Computed values

Task: estimate the hybrid DFT (HSE06) result for Cu<sub>2</sub>O(AsO<sub>4</sub>) (space group Pc).
Answer: calculated minimum direct band gap 1.36 eV

Q: What does hybrid DFT (HSE06) give for RuIrF<sub>6</sub> (space group P312)?
A: The calculated minimum direct band gap is 2.46 eV.

Task: estimate the hybrid DFT (HSE06) result for Sr<sub>11</sub>P<sub>10</sub> (space group Immm).
Answer: calculated minimum direct band gap 1.21 eV and calculated electronic band gap E<sub>g</sub> with SOC included 0.80 eV

Task: estimate the GW (G0W0@r2SCAN) result for spinel magnesium orthogermanate.
Answer: calculated minimum direct band gap 6.56 eV, quasiparticle renormalization factor Z at the VBM 0.80, Z<sub>CBM</sub> 0.85, calculated electronic band gap E<sub>g</sub> with SOC included 6.56 eV and calculated minimum direct band gap with spin-orbit coupling 6.56 eV
When Mg2GeO4 (spinel, Fd-3m) is measured, the optical gap is 5.1 eV (film, spectroscopic ellipsometry).

Task: estimate the DFT (r2SCAN) result for Ag<sub>3</sub>Cl<sub>2</sub>F (space group Cmc2<sub>1</sub>).
Answer: calculated minimum direct band gap 1.21 eV

Task: estimate the DFT (r2SCAN) result for AgFe<sub>2</sub>S<sub>3</sub> (space group P2<sub>1</sub>/c).
Answer: calculated minimum direct band gap 0.95 eV

Task: estimate the hybrid DFT (HSE06) result for Rb<sub>3</sub>EuV<sub>2</sub>O<sub>8</sub> (space group P-3m1).
Answer: calculated minimum direct band gap 3.49 eV

Task: estimate the hybrid DFT (HSE06) result for Sr<sub>5</sub>Sb<sub>2</sub>OS (space group P4/mmm).
Answer: calculated minimum direct band gap 1.59 eV, calculated electronic band gap E<sub>g</sub> with SOC included 1.39 eV and calculated minimum direct band gap with spin-orbit coupling 1.39 eV